CaNiAl9 [P63/mmc] by r2SCAN -> plasma energy 4.63 eV, r.m.s. Fermi speed 7.18 ×10⁵ m/s, ρ0 × λ 17.3 ×10⁻¹⁶ Ω m², plasma frequency along the direction where it is lowest 4.51 eV, highest plasma frequency ωp in any direction 4.86 eV, product of resistivity and electron mean free path along the most favourable axis 16.4 ×10⁻¹⁶ Ω m²
MoLuO4Cl [P-1, #2] by r²SCAN shifted to the HSE06 gap -> principal refractive index at 589 nm (47° from b) 1.98, index of refraction at 589 nm for light polarized 25° from the c-axis 2.05, n (λ = 589 nm, E along another direction 47° from b) 2.07
Ca2Au3ZnGa4 [P-4m2] by r2SCAN -> 3d-projected local density of states at the Fermi level per eV per calcium atom 0.40, 5d-projected local density of states at the Fermi level per eV per gold atom 0.11, 3d-projected local density of states at the Fermi level per eV per zinc atom 0.015, 4s-projected local density of states at the Fermi level per eV per gallium atom 0.057, 4p-projected local density of states at the Fermi level per eV per gallium atom 0.54
InPt12Cr3 [P4/mmm, #123] by r2SCAN -> Fermi-level density of states 1.10 per eV per atom
CuSeO3 [P21/c, #14] by r2SCAN -> ΔHf -0.79 eV per atom [expt.: CuSeO3 (phase not stated): formation enthalpy -386.9 kJ/mol (single crystal, 298.15 K, solution calorimetry)]
Y8Sb3AsTe4 [R-3m, #166] by r²SCAN+rVV10 -> ħω_p (intraband, unscreened) 3.91 eV, minimum unscreened plasma energy over polarizations 3.60 eV, first (lowest) plasmon energy 1.40 eV, above-plasmon transparency window width 0.00 eV, αs (opaque sample) 60 %, visible transmittance T_vis at a film thickness of 10 nm 54 %
HgAg2Cs2Cl6 [R-3m, #166] by r²SCAN+rVV10 -> mh (∥ ab) 1.3 mₑ, hole mass parallel to the c-axis 6.7 mₑ
SrSiF6 [R-3m, #166] by r²SCAN shifted to the HSE06 gap -> RI (long-wavelength limit) 1.44, electronic dielectric constant 2.08, 589 nm refractive index 1.45, optical birefringence (λ → ∞) 0.017, birefringence (λ = 589 nm) 0.017, constringence 140
Rb3CsBr4 [Pm-3m, #221] by r²SCAN with spin–orbit coupling -> Eg (r2SCAN+SOC) 4.69 eV
CrInFeF6 [C2, #5] by r²SCAN+U -> density-of-states mass of conduction electrons 2.3 mₑ, conduction band effective density of states Nc at room temperature 8.5e+19 cm^-3, ΔE to next CB (same spin) 0.32 eV, spin splitting between the conduction band edges 0.83 eV, valence-band density-of-states effective mass 27 mₑ, effective DOS Nv (T = 300 K) 3.4e+21 cm^-3
Mg3K4H10 [I4/mmm, #139] by r2SCAN -> volume 13.9 A^3/atom
InZn [P21/m, #11] by r2SCAN -> ε2 at 3 eV excluding the intraband (Drude) term 8.6, ε2 at 5 eV excluding the intraband (Drude) term 1.6